Compound	Space group	Functional	Remark	Highest-frequency Γ mode without LO–TO splitting [cm⁻¹]
NbMoAs2	Imm2	PET-OMat-S (machine-learned potential)	without LO-TO splitting	273